Simulation summary

An H atom (of a hydroxyl; nearest O at 0.970 and 1.98 Å; its O has Zn at 1.89 Å (which has 4 O), Zn at 2.04 Å (5 O), In at 2.30 Å (6 O)) at interstitial H (charge +1; as a hydroxyl; nearest metals Zn at 2.3 Å, Zn at 2.4 Å, Ga at 2.5 Å, In at 2.9 Å and In at 2.9 Å) in amorphous multicomponent oxide with In, Ga and Zn cations in a mole ratio of 2:1:3 was studied in HSE06 on r2SCAN geometries (remark: such values missed their lab check, which had only other elements; a learned potential made the glass), where its electric quadrupole coupling constant C_Q of the ²H nucleus equals 0.284 MHz and its electric field gradient asymmetry parameter equals 0.04. A vacant N site neighboring a Li-for-Al substitution (Vac(N)–Li(Al)) in w-AlN (in its lowest form at each charge) was studied in HSE06 (remark: not checked against measurements), where its defect relaxation volume in charge state +1 at EF = E_VBM equals 8.2 Å3, its charge-state +1 relaxation volume, Fermi level pinned to the conduction band edge equals 15.2 Å3, its ∂E^f/∂ε_biax, (001) plane, tensile ε > 0, q = +1, EF = VBM equals -111 meV/%, its rate of change of the formation energy with uniaxial-stress tensile strain along [100], q = +1, Fermi energy at the valence band edge, lowest value over orientations equals -50 meV/% and its maximum strain derivative of the defect formation energy over orientations, uniaxial tension along [100], charge state +1, Fermi level at the VBM equals -34 meV/%. The reaction Si-N + H2 → Si-H + H-N of one molecule with one Si-N bond in hydrogenated amorphous silicon carbonitride (a-SiCN:H, 39 at.% H, Si36N22C28H54 cell) (at one 1.78 Å bond picked as typical, with the attacked Si bonded to 3 N and 1 C, and the leaving N to 3 Si at angles of 120° and 125° to the bond) was studied in PBE0-D3(BJ) on r2SCAN+rVV10 geometries (remark: not checked against measurements; the glass is a bond-switching model), where its energy of the pre-reaction complex relative to the gas-phase molecule and the bare glass equals -0.10 eV. Within ωB97M-V//ωB97X-D3(BJ), the gas-phase DEA channel AlH(CH=CH2) + e⁻ → AlH⁻ + C2H3 (remark: not checked against measurements) is found to have a thermochemical threshold Eth(0 K) of 2.14 eV. Within HSE06, near-interface oxygen vacancy in a-Al2O3/a-InGaZn4O7 (1.4 Å into the amorphous InGaZn4O7 from interface 2, at a site bonded to 2 In + 2 Zn, Fermi level at the VBM of amorphous InGaZn4O7, against O2 molecules) (remark: one site in one model; not checked against measurements) is found to have a formation energy (q = +1) of 1.89 eV and a formation energy (q = 0) of 3.88 eV. an isolated Sc⁰–Pd⁰ atom pair (lowest electronic state found, classical scattering by the repulsive part of the potential, Pd striking Sc at rest, by laboratory energy) was studied in scalar-relativistic r2SCAN (remark: not checked against measurements), where its nuclear contribution to the stopping cross section at 337 eV equals 533 eV Å², its nuclear contribution to the stopping cross section at 1010 eV equals 1020 eV Å², its nuclear contribution to the stopping cross section at 3367 eV equals 1900 eV Å² and its nuclear contribution to the stopping cross section at 10102 eV equals 2900 eV Å². Within RPBE-D3//r2SCAN+rVV10, Al(NMe2)3 adsorbed on bare Ge(100), with buckled dimers (p(2×2)) (coverage 0.78 per nm², intact) (remark: the same calculation in r2SCAN+rVV10 missed its lab check; counts from the monomer, though the vapour can be largely dimers) is found to have an adsorption energy, negative when adsorption is favourable of -1.98 eV. Within CCSD(T)//ωB97X-D3(BJ), the gas-phase dissociative electron attachment e⁻ + GeMeF3 → GeMeF2⁻ + F (remark: not checked against measurements) is found to have a thermochemical threshold Eth(0 K) of 3.14 eV. Tetrakis(dimethylamido)hafnium adsorbed on a full inhibitor layer of bis(dimethylamino)dimethylsilane (bound by SiMe2(NMe2)2 + H* → SiC4H12N* + C2H7N; 1.7 per nm²), less one molecule per cell, on OH-terminated amorphous HfO2 (6.7 OH nm⁻²) (1.19 nm² cell) was studied in optB88-vdW//r2SCAN+rVV10 (remark: not checked against measurements; one patch of a glass that a learned potential made), where its non-dissociative adsorption energy (negative if bound) equals -1.71 eV. Within HSE06 on r2SCAN geometries, an O atom (bonded to 3 In; 1.80 Å from the defect) at interstitial H (charge +1; as a hydroxyl; nearest metals In at 2.6 Å, In at 2.6 Å, In at 2.9 Å, In at 3.0 Å and In at 3.2 Å) in amorphous In2O3 (remark: such values missed their lab check; a learned potential made the glass; the sign means little, as η is near 1) is found to have a ¹⁷O C_Q of 2.65 MHz. Within rev-vdW-DF2, a bilayer of α-In2Se3 (fourfold side down) on α-In2Se3 (fourfold side up) in AcBbA BcCaB stacking (at -2% biaxial strain, sites lettered from the bottom, anions in capitals) (remark: not checked against measurements; a layer's own planes slip at some shifts, so it may keep its form only by symmetry; sensitive to the choice of valence shells) is found to have a d_int (distance between the layers' facing atomic planes) of 3.080 angstrom. the reaction Ir(cyclo[CCH2CH2CHCHCH2CH2CH])(MeCp)* → Ir(MeCp)* + cyclo[CCH2CH2CHCHCH2CH2CH]* on Ir(211) was studied in RPBE//rev-vdW-DF2, where its Ea from the adsorbed reactant equals 0.04 eV. adsorbed Ti(CH2)Cl3 on Al-terminated Al3Ti(110) was studied in rev-vdW-DF2 (remark: some starts fell apart, so it may be short-lived), where its nearest surface Al distance from adsorbate Ti equals 2.71 angstrom, its d_min(Ti_ads-Ti_surf) equals 2.74 angstrom, its nearest surface Al distance from adsorbate C equals 2.00 angstrom, its nearest surface Al distance from adsorbate Cl equals 2.33 angstrom, its d_Ti–C of the adsorbed species equals 2.46 angstrom and its d_C–H of the adsorbed species equals 1.10 angstrom. an isolated Mo⁰–Rh⁰ atom pair (lowest electronic state found, relative to the separate atoms) was studied in scalar-relativistic ωB97M-V (remark: not checked against measurements), where its two-body interaction energy at 0.3 Å separation equals 11117.6 eV, its two-body interaction energy at 0.35 Å separation equals 7624.3 eV, its two-body interaction energy at 0.4 Å separation equals 5310.8 eV, its two-body interaction energy at 0.45 Å separation equals 3740.8 eV, its two-body interaction energy at 0.5 Å separation equals 2723.3 eV and its two-body interaction energy at 0.6 Å separation equals 1550.0 eV. Within optB88-vdW//r2SCAN+rVV10, the reaction N-H* + HfCp2Cl2 → N-Hf(C5H5)2Cl* + HCl (HfCp2Cl2 = dichlorobis(cyclopentadienyl)hafnium) at a full inhibitor layer of acetic acid (bound by AcOH + NH2* → C2H3O2* + NH3; 4.3 per nm²), less one molecule per cell, on a-Si3N4 slab terminated by NH2 (4.3 nm⁻²) and NH (4.3 nm⁻²) (1.16 nm² cell) (remark: not checked against measurements; its edge-sharing tetrahedra may be unusually reactive; one patch of a glass that a learned potential made; the slab has a lower form) is found to have a ΔE‡ relative to the separated reactants of 1.80 eV, a ΔE‡ (from the adsorbed state) of 3.05 eV, a transition-state destabilization by the inhibitor (positive if raised), inhibited minus uninhibited surface at their respective best sites of 1.93 eV and an energy of the separated products relative to the separated reactants of 0.74 eV. Within rev-vdW-DF2//r2SCAN+rVV10, the removal of one surface atom as CuCl2(g) on Cu(111) slab, initially bare, with Cl surface coverage of 18.2 atoms per square nanometre (0.66 nm² cell) (remark: not checked against measurements; a rebuilt layer, which a real surface needn't reach; an upper bound; r2SCAN+rVV10's magnetism here may be an artefact) is found to have a lowest removal energy found among the sites, with any ligands supplied by the surface of 1.87 eV.